Simulation summary

Q: What does PBEsol on r²SCAN+rVV10 geometries give for an m-ZrO2 (011) slab in vacuum (P21/c, 8 cation layers) (with 3 × (O replaced by 2 F) on each face per 38 Å² cell) (remark: not checked against measurements)?
A: The surface energy γ (mean of both faces, relative to the crystal and free HF and H2O at 0 K) is -0.73 J/m², the ΔE vs. bulk m-phase (P21/c) and free HF and H2O at 0 K is -217.2 meV per cation, the ΔE per O → 2 F exchange vs. the bare slab (HF in, H2O out, negative if favorable) is -1.755 eV and the abs(E_vac(top face) − E_vac(bottom face)) is 0.00 eV.